Calculations on the gas-phase dissociation V(NtBu)Br3 → VBr3 + NtBu with PBE0-D3(BJ)//ωB97X-D3(BJ) (remark: not checked against measurements; the double hybrid and the other functionals disagree) yield a 0 K bond dissociation energy of 3.68 eV.
Calculations on the dissociation of AsH2(NiPr2) into AsH(NiPr2) and H in the gas phase with CCSD(T)//ωB97X-D3(BJ) (remark: not checked against measurements) yield a 0 K bond dissociation energy of 2.77 eV.
With PBE0-D3(BJ)//ωB97X-D3(BJ), we obtain for the gas-phase dissociation NbCl5(NCMe) → NbCl4(NCMe) + Cl (NCMe: acetonitrile) (remark: not checked against measurements) a 0 K bond dissociation energy of 2.84 eV.
With PBE0-D3(BJ)//ωB97X-D3(BJ), we obtain for the gas-phase dissociation Mg(OiPr)2 → Mg(OiPr) + OiPr (remark: not checked against measurements) a 0 K bond dissociation energy of 3.81 eV.
With B2GP-PLYP-D3(BJ)//ωB97X-D3(BJ), we obtain for the gas-phase dissociation Pd(OH)(dmap) → Pd(dmap) + OH (dmap: 1-dimethylamino-2-propoxo) (remark: not checked against measurements) a 0 K bond dissociation energy of 2.96 eV.
With CCSD(T)//ωB97X-D3(BJ), we obtain for the gas-phase dissociation ZnH(OSiMe3) → ZnH + OSiMe3 (remark: not checked against measurements) a 0 K bond dissociation energy of 4.88 eV.
Calculations on the gas-phase dissociation Cr(CO)4(NH3) → Cr(CO)4 + NH3 with B2GP-PLYP-D3(BJ)//ωB97X-D3(BJ) (remark: not checked against measurements) yield a 0 K bond dissociation energy of 1.58 eV.
With r2SCAN-D4//ωB97X-D3(BJ), we obtain for the gas-phase dissociation Nb(CF3)Cl4 → Nb(CF3)Cl3 + Cl (remark: not checked against measurements) a 0 K bond dissociation energy of 3.33 eV.
With PBE0-D3(BJ)//ωB97X-D3(BJ), we obtain for the reaction Cr(CO)4(OH2)(g) → Cr(CO)3(OH2)(g) + CO(g) (remark: not checked against measurements) a 0 K bond dissociation energy of 1.66 eV.
With CCSD(T)//ωB97X-D3(BJ), we obtain for the gas-phase dissociation Mn(allyl)2 → Mn(allyl) + allyl (remark: not checked against measurements; some of this molecule's thresholds have a large triples correction; a ground state's spin is unsure) a 0 K bond dissociation energy of 2.20 eV.
Calculations on the gas-phase dissociation Cr(CO)5(CNMe) → Cr(CO)4(CNMe) + CO (CNMe: methyl isocyanide) with r2SCAN-D4//ωB97X-D3(BJ) (remark: not checked against measurements) yield a 0 K bond dissociation energy of 1.90 eV.
Calculations on the gas-phase dissociation AlMe2(iPr-amd) → AlMe(iPr-amd) + CH3 (iPr-amd: N,N'-diisopropylacetamidinato) with r2SCAN-D4//ωB97X-D3(BJ) (remark: not checked against measurements) yield a 0 K bond dissociation energy of 3.38 eV.